Fe2PtCo5Ni (space group Cm) | EAM (force field) | speed of sound (shear waves, polycrystal) 2.091 km/s | Debye temperature from elastic constants 311.9 K
Au3GaSn (space group P21/m), (010) surface, 8.4 Å film | HSE06 | calculated band-gap energy 0.0 eV
NaLi4NBr2 (space group R-3m, No. 166), neutral lithium-site vacancy (6-fold site), 32-atom cell | LDA | total spin moment per cell 1 Bohr magnetons | largest local spin magnetic moment μ_spin 0.152 Bohr magnetons
La2Au2Al(101) surface (space group P4/mbm, No. 127), 10.8 Å film | PBEsol | γ_surf 1.1 J m⁻²
Ti3Mn2 (space group P4/mmm) | r2SCAN (remark: doubtful: the cells may be in different spin or electronic states, so their differences needn't come from the stated change) | D(E) averaged from about 0.4 eV below to about 0.4 eV above EF 1.061 states/eV per atom | spin polarisation of the electronic states near the Fermi level -47.26 %
ordered W0.75Mo0.25Se1.25Te0.75 (space group P1, No. 1), neutral tungsten-site vacancy (next to 3 Se and 3 Te), 24-atom cell, from the pure elements | MACE-MPA-0 (machine-learned potential) (remark: doubtful: it includes the strain energy of another functional's geometry) | energy of formation 2.6 eV
InSbSe3, two-dimensional crystal | r2SCAN | ionization energy 5.4 eV
ordered InP0.125As0.875 (space group Cm, No. 8), indium-site lead (site 5 of 8), 1 in 16 | HSE06 | calculated ε(lowest unoccupied) − ε(highest occupied) 0.000 eV
iridium diphosphide(010) surface (space group P2_1/c, No. 14), 8.7 Å film | rev-vdW-DF2 | calculated band-gap energy 0.0 eV; vs experiment: bulk IrP2 (P21/c): optical gap 1.1 eV (298 K)
ordered Hf0.75Zr0.25Cl2 (space group Cm, No. 8) | HSE06+D3(BJ) (remark: doubtful: it includes the strain energy of another functional's geometry) | alloy formation enthalpy from the Fmm2 parent compounds ZrCl2 and HfCl2 -0.288 meV per atom
Ca2SCl2 (space group R-3m, No. 166), sulfur-site selenium, 1 in 7 | HSE06+D3(BJ) (remark: doubtful: it includes the strain energy of another functional's geometry) | substitutional energy 0.4 eV
Y6GeP2Se3 (space group P-1, No. 2) | r2SCAN | unit-cell parameter a 4.064 Å | b-axis length 8.188 Å | lattice constant c 9.138 Å
Sr3Zn2Sn4, (110) slab, about 9 Å thick (on the ordered crystal's own axes) | HSE06 | calculated band-gap energy 0.0 eV
MgLaSc2Pd4 (space group R-3m, No. 166) | PET-OMAD-S (machine-learned potential) | G_VRH 26.58 GPa | Young's modulus (Voigt–Reuss–Hill average) 72.04 GPa | C11 135.3 GPa | C12 74.30 GPa | C13 65.99 GPa | C33 88.52 GPa
Mo6BiSe8 (space group R-3, No. 148), neutral molybdenum-site vacancy, 30-atom cell, from the pure elements | MACE-MPA-0 (machine-learned potential) | energy of formation 1.6 eV
Rb2LiCrI6(10-10) surface (space group P-3m1, No. 164), 6.8 Å film | r2SCAN | magnetic moment 0.3 Bohr magnetons per atom
Ti2NbGe6, (001) slab, about 14 Å thick ({0001} on the underlying hexagonal axes), with Zr for the outermost Ti | HSE06 | calculated band-gap energy 0.0 eV
ordered RbNa0.5Li0.5Te (space group P-4m2, No. 115) | PBEsol | C44 8.36 GPa | Poisson's ratio (Hill) 0.280 | longitudinal sound speed in the polycrystalline material 2.909 km/s | speed of sound (shear waves, polycrystal) 1.609 km/s | Debye temperature from elastic constants 164.5 K
ScZrRh2(110) surface (space group Fm-3m, No. 225), 11.4 Å film | HSEsol | work function φ 4.2 eV
AuInBi(11-20) surface (space group P3m1, No. 156), 4.7 Å film | PBEsol | D(E) averaged from about 0.2 eV below to about 0.2 eV above EF 0.543 states/eV per atom
Pt5In (space group C2/m, No. 12), neutral indium-site vacancy, 36-atom cell | r2SCAN | average outward breathing displacement of the defect's nearest neighbours -0.073 Å | displacement d_max of the most displaced host atom 0.094 Å
CaPd4Ge2 (space group P42/mnm), (001) surface, 5.8 Å film | HSE06 | D(E) averaged from about 0.2 eV below to about 0.2 eV above EF 0.326 states/eV per atom
Ta4FeRh (space group P4/mcc), (101) surface, 7.8 Å film | r2SCAN | γ_surf 2.8 J m⁻²
NbV2C(010) surface (space group Cmcm, No. 63), 4.4 Å film | r2SCAN | work function φ 3.9 eV